First-principles data

stepped Cu(100) with a single Cu adatom and a close-packed step having Ti at every second edge position was studied in RPBE (remark: the same calculation in r2SCAN+rVV10 missed its lab check on barriers; the added element's arrangement is assumed), where its hopping barrier on the upper terrace equals 0.536 eV, its hopping barrier along the step's foot equals 0.322 eV, its barrier for descending the step by a hop, from its upper edge equals 0.513 eV, its Ehrlich-Schwoebel barrier by a hop (descent saddle less terrace saddle) equals -0.161 eV, its barrier for descending the step by exchange, from its upper edge equals 0.247 eV and its Ehrlich-Schwoebel barrier by exchange (descent saddle less terrace saddle) equals -0.427 eV.
the isolated Ta adatom on Ru(0001) at an A step (square microfacet) was studied in RPBE (remark: the same calculation in r2SCAN+rVV10 missed its lab check on barriers), where its hopping barrier on the upper terrace equals 0.468 eV, its hopping barrier along the step's foot equals 0.898 eV, its barrier for descending the step by a hop, from its upper edge equals 1.096 eV, its Ehrlich-Schwoebel barrier by a hop (descent saddle less terrace saddle) equals 0.934 eV, its barrier for descending the step by exchange, from its upper edge equals 0.304 eV and its Ehrlich-Schwoebel barrier by exchange (descent saddle less terrace saddle) equals 0.142 eV.